Calculated properties

| Formula | Symmetry | Functional | Reflection dip wavelength λ$_{dip}$ [nm] | dip reflectance [%] |
|---|---|---|---|---|
| YZrIr | P$\bar{6}$2m | r2SCAN meta-GGA | 520 | 40 |